First-principles data

scheelite-type YVO4 [I41/a], -3% biaxial strain in the (100) plane | r2SCAN+D3(BJ) | strain energy 15.54 meV per atom | average in-plane stress (tensile positive) -7.132 GPa